Relaxed structures from a DFT study of a Si vacancy near the interface of SiO2 on 4H-SiC(1-100)

They can include metastable forms and reference structures, such as a clean host or a free molecule. Learned potentials proposed many of the starting structures, and made any amorphous part.

A periodic cell (C80H4O69Si111, charge -3, net moment 1 μB), relaxed in HSE06:
264
Lattice="12.3112 0 0 0 10.0772 0 -0.1149 0.7693 25.09" pbc="T T T"
Si 7.61 5.15 0.227
Si 4.525 5.265 0.198
C 7.768 7.053 0.21
C 4.61 7.191 0.169
H 3.036 10.029 0.198
Si 1.485 5.293 0.332
C 1.483 7.182 0.251
Si 10.74 5.131 0.388
C 10.743 7.024 0.385
Si 3.062 2.747 1.111
C 9.148 4.524 1.15
C 6.068 4.565 1.056
Si 6.175 7.773 1.079
Si 12.296 2.637 1.182
Si 6.049 2.658 1.152
C 12.3 4.527 1.183
C 3.028 4.669 1.174
Si 9.213 7.747 1.218
Si 3.053 7.76 1.158
Si 12.281 7.755 1.203
C 3.034 9.604 1.209
C 6.181 9.641 1.167
C 9.199 9.639 1.208
C 12.233 9.63 1.217
Si 9.166 2.674 1.261
C 4.52 2.014 1.776
Si 4.583 0.249 2.019
C 1.524 2.076 2.026
Si 1.515 0.188 2.057
Si 7.653 0.185 2.115
Si 10.724 0.181 2.121
C 7.627 2.073 2.088
C 10.743 2.074 2.09
C 6.176 7.109 2.848
Si 6.062 5.18 2.91
Si 9.166 5.191 2.939
C 3.035 7.136 2.915
Si 3.095 5.224 2.964
Si 12.294 5.191 2.96
C 9.217 7.089 2.961
C 12.285 7.091 2.954
Si 1.548 2.709 3.794
Si 10.751 2.696 3.849
C 1.518 4.592 3.841
C 7.641 4.579 3.813
C 10.734 4.585 3.823
C 4.581 4.737 3.814
Si 1.525 7.74 3.817
Si 4.611 7.717 3.783
Si 7.661 7.729 3.807
Si 10.75 7.725 3.84
C 1.503 9.618 3.832
C 4.612 9.617 3.804
Si 7.599 2.676 3.86
C 7.678 9.599 3.857
C 10.742 9.613 3.873
Si -0.015 0.187 4.718
Si 3.08 0.166 4.685
Si 6.129 0.219 4.713
Si 9.193 0.191 4.731
C -0.016 2.081 4.711
C 9.23 2.08 4.721
C 2.893 1.994 4.801
C 6.257 1.992 4.804
Si 4.6 5.204 5.529
Si 1.525 5.214 5.605
Si 7.647 5.21 5.577
Si 10.739 5.216 5.594
C 1.52 7.112 5.614
C 4.604 7.127 5.608
C 7.669 7.108 5.598
C 10.751 7.11 5.62
Si 6.137 2.679 6.42
Si -0.02 2.7 6.474
Si 3.074 2.708 6.465
Si 9.204 2.694 6.484
C 3.061 4.593 6.502
C 6.125 4.581 6.474
C 9.209 4.589 6.487
C 12.275 4.592 6.5
Si -0.02 7.738 6.49
Si 3.077 7.737 6.478
Si 6.129 7.742 6.473
Si 9.202 7.741 6.479
C -0.024 9.627 6.504
C 3.052 9.616 6.492
C 6.135 9.61 6.501
C 9.214 9.629 6.511
C 4.601 2.068 7.343
Si 4.599 10.253 7.338
C 1.502 2.079 7.376
C 7.684 2.084 7.401
C 10.761 2.086 7.402
Si 1.521 10.264 7.359
Si 7.665 10.276 7.356
Si 10.754 10.266 7.382
Si 6.128 5.212 8.214
Si 9.21 5.222 8.249
Si 3.063 5.216 8.264
Si 12.268 5.22 8.268
C -0.033 7.114 8.292
C 3.066 7.109 8.284
C 6.152 7.104 8.26
C 9.215 7.117 8.272
Si 1.492 2.693 9.12
Si 4.604 2.697 9.066
Si 7.68 2.705 9.125
C 7.663 4.593 9.107
Si 1.521 7.739 9.142
Si 4.629 7.727 9.132
Si 7.677 7.746 9.141
C 4.602 9.61 9.129
C 7.688 9.63 9.15
Si 10.758 2.708 9.175
C 1.493 4.584 9.152
C 4.614 4.587 9.173
C 10.732 4.602 9.213
Si 10.734 7.746 9.169
C 1.506 9.625 9.158
C 10.762 9.635 9.178
C 3.059 2.041 9.916
C 6.118 2.066 9.967
C 9.211 2.078 10.041
Si 3.067 10.223 9.994
Si 6.136 10.261 9.979
Si 9.221 10.274 10.034
C -0.009 2.094 10.116
Si -0.017 10.268 10.07
Si 7.655 5.233 10.833
Si 1.486 5.232 10.9
C 1.521 7.123 10.935
C 4.671 7.11 10.937
C 7.687 7.133 10.943
Si 4.653 5.216 10.962
Si 10.717 5.254 11.004
C 10.714 7.149 10.993
Si 3.039 2.696 11.595
Si 6.076 2.674 11.698
C 3.036 4.584 11.739
Si 9.219 2.687 11.792
C 9.124 4.566 11.787
Si 3.114 7.692 11.764
Si -0.027 7.758 11.798
Si 6.181 7.804 11.822
C 3.078 9.565 11.793
C 6.144 9.678 11.761
C 9.227 9.696 11.838
Si -0.009 2.748 11.912
C 6.212 4.547 11.855
C -0.044 4.645 11.922
Si 9.179 7.819 11.863
C -0.015 9.623 11.884
C 1.619 2.052 12.648
C 4.52 2.093 12.587
C 7.609 2.125 12.637
Si 4.596 10.279 12.636
C 10.744 2.088 12.722
Si 1.574 10.224 12.671
Si 7.654 10.335 12.657
Si 10.767 10.293 12.777
O 8.699 4.942 13.146
O 3.274 6.922 13.229
O 12.238 7.1 13.308
Si 2.982 5.332 13.428
Si 7.156 4.443 13.499
O 6.391 7.511 13.464
O 8.98 7.573 13.507
Si 0.082 5.503 13.591
H 10.685 2.471 13.748
O 2.123 2.518 13.937
O 7.321 2.837 13.88
H 4.632 9.838 14.047
Si 3.761 2.781 14.103
O 1.559 5.244 14.185
O 1.724 9.735 14.218
O 7.618 9.737 14.182
O 3.989 4.406 14.322
Si 7.665 8.111 14.319
O 10.825 9.839 14.366
O 6.634 5.114 14.845
O 11.389 5.093 14.796
O 4.192 2.1 15.483
O 2.795 7.764 15.744
Si 1.765 9.023 15.654
O 7.666 7.844 15.921
Si 11.19 9.431 15.885
O 0.243 8.549 15.97
Si 11.331 4.692 16.354
Si 6.104 5.177 16.358
O 5.08 6.434 16.444
O 11.014 3.108 16.455
O 9.968 8.695 16.614
O 2.291 10.115 16.745
O 11.513 0.637 16.796
Si 3.994 7.551 16.823
Si 4.19 2.86 16.905
O 5.473 3.813 16.957
O 2.945 3.869 17.1
O 0.441 4.94 17.128
O 10.119 5.456 17.081
O 4.634 9.05 17.075
O 7.417 5.288 17.244
Si 8.512 8.369 17.236
Si 11.691 2.051 17.473
O 0.928 2.442 17.708
Si 3.6 10.168 17.709
Si 1.522 3.945 17.839
O 4.183 1.591 17.919
Si 8.79 5.54 18.001
O 7.789 9.648 17.974
O 3.272 7.134 18.212
O 8.678 7.149 18.326
O 11.032 2.159 18.93
O 8.867 4.367 19.129
O 3.207 9.618 19.178
O 1.79 4.364 19.365
Si 8.011 10.214 19.52
Si 3.349 8.04 19.56
O 9.582 9.818 19.652
O 7.872 1.803 19.779
O 4.828 7.795 20.133
Si 8.533 3.272 20.319
O 11.712 8.221 20.337
O 2.084 7.643 20.443
Si 11.269 2.199 20.538
O 7 9.329 20.471
Si 10.671 9.405 20.776
Si 1.192 4.397 20.875
O 0.175 3.142 20.992
O 0.372 5.796 21.016
O 11.522 0.687 21.052
O 9.887 2.825 21.081
Si 0.617 7.398 21.076
Si 6.097 8.084 21.1
O 6.918 6.693 21.251
O 7.758 4.212 21.411
O 2.416 4.224 21.923
O 9.691 8.964 21.959
Si 7.791 5.668 22.186
O 9.239 6.436 22.31
O 5.452 8.367 22.528
O 0.638 7.954 22.563
Si 9.38 7.876 23.092
O 2.938 8.999 23.141
Si 2.704 4.557 23.505
O 4.075 5.435 23.749
O 7.335 5.475 23.72
Si 1.414 8.811 23.69
Si 4.473 8.957 23.668
O 0.755 10.313 23.703
O 4.999 10.509 23.746
O 7.679 0.847 23.871
O 10.493 0.845 23.911
O 1.431 5.502 23.879
O 8.002 8.195 23.908
H 10.665 5.501 24.059
O 10.654 8.09 24.061
O 2.728 3.294 24.512
Si 11.973 1.032 24.605
Si 6.205 1.132 24.588
Si 9.075 1.187 24.642
O 6.132 2.748 24.706
O 12.184 2.649 24.781
O 9.104 2.805 24.841

A periodic cell (C80H4O69Si111, charge -4), relaxed in HSE06:
264
Lattice="12.3112 0 0 0 10.0772 0 -0.1149 0.7693 25.09" pbc="T T T"
Si 7.615 5.151 0.232
Si 4.528 5.263 0.204
C 7.773 7.053 0.208
C 4.613 7.19 0.17
H 3.041 10.03 0.202
Si 1.488 5.292 0.338
C 1.486 7.182 0.253
Si 10.746 5.13 0.394
C 10.748 7.023 0.386
Si 3.063 2.741 1.124
Si 6.058 2.657 1.143
C 9.152 4.523 1.148
C 6.074 4.566 1.051
Si 6.18 7.776 1.081
Si -0.005 2.633 1.195
C 12.304 4.525 1.185
C 3.031 4.666 1.173
Si 9.217 7.748 1.219
Si 3.056 7.76 1.167
Si 12.285 7.754 1.21
C 3.038 9.602 1.211
C 6.187 9.641 1.164
C 9.204 9.639 1.208
C 12.235 9.628 1.219
Si 9.172 2.672 1.261
C 4.534 2.008 1.746
Si 4.586 0.25 2.032
C 1.528 2.073 2.037
Si 1.521 0.189 2.067
Si 7.656 0.185 2.116
Si 10.728 0.182 2.126
C 7.634 2.073 2.083
C 10.744 2.074 2.091
C 6.183 7.112 2.843
Si 6.068 5.184 2.909
Si 9.17 5.192 2.941
C 3.035 7.131 2.916
Si -0.008 5.183 2.969
Si 3.097 5.215 2.971
C 9.219 7.09 2.958
C 12.287 7.086 2.956
Si 1.579 2.674 3.843
C 1.521 4.582 3.845
C 7.647 4.579 3.811
C 10.734 4.586 3.823
C 4.595 4.75 3.806
Si 1.527 7.744 3.818
Si 4.611 7.723 3.784
Si 7.662 7.732 3.803
Si 10.753 7.727 3.839
C 1.502 9.611 3.829
C 4.604 9.613 3.808
Si 7.602 2.673 3.862
Si 10.747 2.696 3.854
C 7.679 9.599 3.855
C 10.743 9.613 3.875
Si -0.007 0.199 4.715
Si 3.066 0.222 4.694
Si 6.121 0.223 4.705
Si 9.192 0.195 4.728
C 9.227 2.083 4.717
C 12.269 2.088 4.707
C 2.894 1.987 4.805
C 6.276 1.988 4.802
Si 4.594 5.194 5.523
Si 1.529 5.208 5.603
Si 7.644 5.208 5.574
Si 10.741 5.214 5.593
C 1.519 7.11 5.615
C 4.602 7.121 5.608
C 7.668 7.107 5.596
C 10.75 7.109 5.62
Si 3.054 2.674 6.414
Si 6.123 2.673 6.408
Si -0.018 2.694 6.471
Si 9.199 2.692 6.481
C 3.058 4.582 6.5
C 6.123 4.578 6.472
C 9.206 4.589 6.487
C 12.273 4.59 6.501
Si -0.018 7.742 6.486
Si 3.076 7.74 6.476
Si 6.124 7.742 6.467
Si 9.2 7.742 6.474
C -0.023 9.628 6.504
C 3.054 9.607 6.498
C 6.133 9.608 6.5
C 9.213 9.63 6.511
C 4.592 2.063 7.34
Si 1.526 10.277 7.349
Si 4.593 10.253 7.33
Si 7.659 10.278 7.348
C 1.487 2.083 7.402
C 7.679 2.084 7.401
C 10.754 2.086 7.405
Si 10.755 10.268 7.376
Si 6.123 5.209 8.208
Si 9.207 5.22 8.245
Si 3.058 5.207 8.253
Si 12.267 5.218 8.264
C -0.035 7.114 8.293
C 3.062 7.102 8.286
C 6.149 7.102 8.26
C 9.212 7.117 8.272
Si 1.481 2.692 9.124
Si 4.596 2.692 9.054
Si 7.675 2.703 9.121
C 7.66 4.592 9.107
Si 1.52 7.739 9.137
Si 4.624 7.725 9.127
Si 7.673 7.746 9.136
C 4.599 9.607 9.131
C 7.685 9.629 9.149
Si 10.754 2.706 9.174
C 1.488 4.584 9.157
C 4.611 4.583 9.173
C 10.728 4.602 9.215
Si 10.733 7.746 9.164
C 1.502 9.624 9.16
C 10.759 9.635 9.178
C 3.053 2.04 9.919
C 6.113 2.064 9.967
C 9.206 2.078 10.044
Si 3.063 10.222 9.988
Si 6.131 10.26 9.975
Si 9.217 10.274 10.029
C -0.019 2.094 10.131
Si -0.019 10.269 10.067
Si 7.652 5.232 10.829
Si 1.482 5.233 10.897
C 1.518 7.123 10.938
C 4.668 7.108 10.938
C 7.684 7.132 10.944
Si 4.648 5.214 10.955
Si 10.714 5.254 11.001
C 10.712 7.148 10.994
Si 3.034 2.694 11.593
Si 6.072 2.672 11.693
C 3.032 4.582 11.741
Si 9.214 2.686 11.79
C 9.12 4.565 11.788
Si 3.111 7.691 11.762
Si -0.029 7.758 11.797
Si 6.177 7.802 11.819
C 3.075 9.564 11.796
C 6.141 9.677 11.762
C 9.224 9.695 11.839
Si -0.017 2.747 11.916
C 6.208 4.546 11.855
C -0.048 4.645 11.925
Si 9.177 7.818 11.86
C -0.019 9.622 11.887
C 4.517 2.093 12.589
C 7.604 2.125 12.638
Si 4.593 10.279 12.633
C 1.615 2.052 12.652
C 10.736 2.088 12.732
Si 1.571 10.224 12.667
Si 7.65 10.335 12.653
Si 10.762 10.293 12.774
O 8.695 4.941 13.149
O 3.27 6.922 13.232
O 12.235 7.102 13.311
Si 2.979 5.332 13.425
Si 7.151 4.441 13.493
O 6.389 7.512 13.467
O 8.979 7.573 13.509
Si 0.081 5.505 13.587
H 10.67 2.467 13.758
O 2.12 2.515 13.944
O 7.317 2.836 13.883
H 4.63 9.84 14.046
Si 3.758 2.781 14.099
O 1.556 5.245 14.187
O 1.719 9.739 14.221
O 7.617 9.739 14.183
O 3.983 4.406 14.326
Si 7.664 8.113 14.314
O 10.822 9.84 14.369
O 6.633 5.112 14.844
O 11.39 5.097 14.799
O 4.19 2.103 15.484
O 2.794 7.768 15.746
Si 1.764 9.026 15.652
O 7.667 7.847 15.921
Si 11.19 9.433 15.885
O 0.244 8.552 15.977
Si 11.332 4.694 16.353
Si 6.103 5.178 16.354
O 5.081 6.437 16.445
O 11.014 3.11 16.457
O 9.971 8.696 16.62
O 2.291 10.117 16.747
O 11.512 0.639 16.799
Si 3.996 7.555 16.821
Si 4.188 2.863 16.903
O 5.47 3.817 16.961
O 2.944 3.872 17.105
O 0.439 4.941 17.134
O 10.119 5.457 17.082
O 4.635 9.054 17.074
O 7.415 5.288 17.243
Si 8.513 8.369 17.234
Si 11.691 2.053 17.475
O 0.929 2.444 17.711
Si 3.6 10.171 17.708
Si 1.521 3.947 17.845
O 4.183 1.594 17.919
Si 8.789 5.54 18
O 7.792 9.648 17.975
O 3.275 7.137 18.211
O 8.676 7.148 18.324
O 11.033 2.164 18.932
O 8.867 4.364 19.124
O 3.211 9.621 19.178
O 1.791 4.365 19.369
Si 8.016 10.213 19.523
Si 3.354 8.042 19.56
O 9.587 9.82 19.652
O 7.875 1.803 19.778
O 4.836 7.798 20.125
Si 8.533 3.273 20.32
O 11.72 8.225 20.333
O 2.089 7.643 20.44
Si 11.27 2.202 20.54
O 7.004 9.329 20.472
Si 10.677 9.405 20.779
Si 1.195 4.402 20.883
O 11.527 0.689 21.047
O 0.175 3.148 20.991
O 0.374 5.801 21.013
O 9.887 2.827 21.081
Si 0.623 7.404 21.081
Si 6.098 8.084 21.105
O 6.92 6.693 21.247
O 7.757 4.216 21.404
O 2.418 4.229 21.926
O 9.697 8.961 21.956
Si 7.796 5.671 22.188
O 9.245 6.438 22.296
O 5.446 8.365 22.524
O 0.645 7.964 22.562
Si 9.387 7.873 23.094
O 2.941 9.004 23.14
Si 2.705 4.56 23.517
O 4.078 5.436 23.748
O 7.345 5.476 23.717
Si 1.419 8.816 23.701
Si 4.475 8.959 23.678
O 0.756 10.315 23.701
O 5.011 10.508 23.739
O 7.688 0.841 23.867
O 10.499 0.844 23.907
O 1.432 5.51 23.877
O 8.004 8.187 23.899
H 10.668 5.505 24.062
O 10.659 8.087 24.058
O 2.721 3.293 24.512
Si 11.976 1.034 24.613
Si 6.213 1.134 24.59
Si 9.081 1.187 24.644
O 6.158 2.75 24.691
O 12.184 2.65 24.785
O 9.111 2.805 24.837

A periodic cell (C80H4O69Si111, charge -1, net moment 1 μB), relaxed in HSE06:
264
Lattice="12.3112 0 0 0 10.0772 0 -0.1149 0.7693 25.09" pbc="T T T"
Si 7.6 5.179 0.236
Si 4.509 5.297 0.209
C 7.74 7.092 0.244
C 4.593 7.214 0.185
H 3.069 10.069 0.23
Si 1.454 5.322 0.335
C 1.474 7.216 0.268
Si 10.71 5.16 0.392
C 10.715 7.059 0.399
C 6.051 4.592 1.094
Si 6.141 7.786 1.117
Si 12.249 2.671 1.176
Si 2.985 2.818 1.16
C 9.121 4.556 1.178
C 12.274 4.559 1.189
C 3.004 4.705 1.196
Si 3.05 7.792 1.169
Si 9.191 7.782 1.246
Si 12.259 7.781 1.214
C 12.205 9.659 1.222
Si 6.033 2.726 1.324
C 3.044 9.668 1.251
C 6.133 9.677 1.263
C 9.147 9.679 1.254
Si 9.102 2.717 1.371
C 1.484 2.108 2.03
Si 1.478 0.217 2.061
Si 10.698 0.202 2.14
Si 4.569 0.257 2.145
C 10.711 2.095 2.105
Si 7.624 0.212 2.208
C 4.464 2.21 2.229
C 7.54 2.112 2.285
Si 6.087 5.18 2.918
Si 9.177 5.243 2.945
C 3.059 7.141 2.941
C 6.131 7.093 2.898
Si 12.271 5.22 2.965
Si 3.027 5.252 2.961
C 9.22 7.125 2.977
C 12.289 7.12 2.963
C 4.172 2.882 3.599
Si 1.51 2.731 3.801
C 4.522 4.406 3.787
C 1.495 4.611 3.843
C 10.727 4.599 3.83
C 7.661 4.662 3.814
Si 1.524 7.764 3.84
Si 4.612 7.759 3.815
C 1.517 9.66 3.835
Si 10.744 2.709 3.86
Si 7.664 7.723 3.856
Si 10.754 7.743 3.86
C 4.614 9.633 3.862
C 7.676 9.594 3.914
C 10.747 9.625 3.883
Si 7.62 2.801 4.087
C 3.158 2.184 4.554
Si -0.017 0.191 4.733
Si 3.094 0.234 4.677
C -0.01 2.086 4.711
Si 6.14 0.196 4.831
Si 9.209 0.176 4.763
C 9.243 2.064 4.751
Si 1.517 5.224 5.617
Si 4.601 5.152 5.565
Si 7.666 5.222 5.602
Si 10.748 5.219 5.606
C 1.525 7.118 5.612
C 4.612 7.066 5.562
C 7.694 7.101 5.622
C 10.764 7.107 5.623
Si 6.307 2.623 6.163
Si 3.125 2.706 6.391
C 6.133 4.558 6.443
Si 0.001 2.7 6.475
Si 9.247 2.68 6.504
C -0.026 4.589 6.497
C 3.063 4.584 6.485
C 9.224 4.575 6.487
Si -0.014 7.736 6.505
Si 3.085 7.73 6.463
Si 6.149 7.681 6.493
Si 9.227 7.729 6.503
C -0.008 9.622 6.5
C 3.073 9.633 6.457
C 9.241 9.608 6.522
C 6.152 9.522 6.55
C 4.688 2.058 7.188
C 7.706 2.025 7.317
C 1.561 2.068 7.295
Si 4.629 10.244 7.329
C 10.8 2.073 7.399
Si 7.688 10.219 7.375
Si 1.541 10.252 7.353
Si 10.776 10.253 7.397
Si 6.138 5.175 8.202
Si -0.03 5.211 8.274
Si 3.079 5.207 8.259
Si 9.229 5.205 8.255
C -0.018 7.104 8.287
C 3.084 7.105 8.256
C 6.166 7.059 8.261
C 9.234 7.097 8.276
Si 4.651 2.677 8.974
Si 1.533 2.679 9.075
Si 7.682 2.675 9.067
C 1.514 4.571 9.129
C 4.628 4.561 9.139
C 7.677 4.561 9.075
Si 1.538 7.728 9.136
Si 4.649 7.709 9.124
Si 7.692 7.715 9.147
C 1.526 9.614 9.138
C 4.617 9.596 9.106
Si 10.784 2.693 9.171
C 10.751 4.586 9.206
Si 10.751 7.729 9.18
C 7.71 9.598 9.15
C 10.784 9.617 9.174
C 3.104 2.026 9.847
C 6.135 2.043 9.913
C 9.218 2.055 9.991
Si 3.089 10.208 9.979
Si 6.153 10.239 9.966
Si 9.24 10.25 10.033
C 0.029 2.079 10.075
Si 0.006 10.252 10.065
Si 7.668 5.206 10.814
Si 1.504 5.215 10.891
Si 4.67 5.194 10.941
C 1.539 7.107 10.915
C 4.685 7.09 10.914
C 7.702 7.105 10.934
Si 10.736 5.237 11.003
C 10.731 7.13 10.99
Si 3.072 2.678 11.549
Si 6.091 2.654 11.659
C 3.056 4.565 11.71
C 6.16 9.657 11.738
Si 9.229 2.666 11.755
C 6.226 4.524 11.823
C 9.138 4.543 11.762
Si -0.007 7.741 11.793
Si 3.132 7.675 11.75
Si 6.195 7.782 11.812
C 3.097 9.548 11.769
C 9.245 9.676 11.827
Si 0.019 2.733 11.883
C -0.023 4.629 11.91
Si 9.192 7.798 11.864
C 0.005 9.606 11.868
C 4.541 2.073 12.547
C 1.647 2.032 12.603
C 7.623 2.104 12.599
Si 4.614 10.262 12.617
Si 7.668 10.317 12.64
C 10.763 2.071 12.674
Si 1.595 10.205 12.657
Si 10.785 10.278 12.768
O 8.709 4.922 13.115
O 3.293 6.903 13.207
O -0.046 7.081 13.297
Si 3.006 5.312 13.41
O 6.399 7.498 13.449
Si 7.166 4.424 13.479
O 8.986 7.557 13.501
Si 0.105 5.485 13.594
H 10.698 2.47 13.694
O 7.328 2.814 13.839
O 2.149 2.508 13.884
H 4.647 9.825 14.028
Si 3.785 2.763 14.073
O 1.587 5.221 14.168
O 1.746 9.711 14.197
O 7.625 9.724 14.163
O 4.021 4.386 14.288
Si 7.669 8.099 14.314
O 10.84 9.842 14.355
O 6.649 5.099 14.822
O 11.419 5.083 14.804
O 4.196 2.085 15.457
Si 1.774 9.005 15.642
O 2.797 7.74 15.74
O 7.664 7.843 15.914
Si 11.198 9.43 15.882
O 0.248 8.543 15.953
Si 6.117 5.159 16.339
Si 11.356 4.686 16.367
O 5.083 6.407 16.435
O 11.037 3.103 16.462
O 9.965 8.702 16.602
O 2.305 10.105 16.721
O 11.527 0.63 16.798
Si 3.998 7.525 16.819
Si 4.207 2.84 16.886
O 5.494 3.789 16.928
O 2.964 3.849 17.107
O 0.465 4.929 17.148
O 10.142 5.451 17.092
O 4.64 9.022 17.071
O 7.436 5.275 17.217
Si 8.512 8.372 17.227
Si 11.706 2.041 17.48
O 0.942 2.429 17.735
Si 3.61 10.152 17.688
O 4.208 1.568 17.896
Si 1.545 3.928 17.853
Si 8.798 5.542 17.989
O 7.786 9.651 17.97
O 3.278 7.113 18.217
O 8.676 7.149 18.315
O 11.035 2.148 18.937
O 8.856 4.385 19.141
O 3.202 9.612 19.16
O 1.817 4.342 19.389
Si 3.33 8.039 19.549
Si 8.001 10.225 19.51
O 9.568 9.812 19.66
O 7.872 1.812 19.791
O 4.794 7.796 20.173
Si 8.534 3.286 20.321
O 2.06 7.663 20.443
O 11.676 8.201 20.389
Si 11.265 2.196 20.539
O 6.984 9.342 20.47
Si 10.648 9.409 20.788
Si 1.205 4.369 20.887
O 0.181 3.123 21.014
O 11.503 0.685 21.075
O 9.889 2.84 21.087
O 0.401 5.775 21.054
Si 0.607 7.385 21.085
Si 6.076 8.111 21.099
O 6.891 6.718 21.295
O 7.767 4.229 21.438
O 2.418 4.172 21.972
O 9.656 9.009 21.988
Si 7.772 5.684 22.2
O 9.207 6.47 22.373
O 5.449 8.434 22.542
O 0.637 7.921 22.591
Si 9.348 7.924 23.114
O 2.908 9.035 23.169
Si 2.725 4.536 23.527
O 7.299 5.492 23.748
Si 1.378 8.831 23.685
Si 4.447 8.979 23.666
O 0.687 10.321 23.706
O 4.075 5.445 23.781
O 4.926 10.539 23.829
O 1.439 5.451 23.925
O 7.571 0.946 23.95
O 10.41 0.929 23.963
O 7.979 8.263 23.958
H 10.636 5.525 24.067
O 10.63 8.139 24.083
Si 11.919 1.061 24.605
O 2.84 3.29 24.598
Si 6.114 1.149 24.682
Si 8.993 1.242 24.702
O 12.166 2.679 24.785
O 5.848 2.737 24.943
O 8.937 2.852 24.956
